orthorhombic GeZrCSn in No. 25 by PBEsol → energy of formation 0.31 eV per atom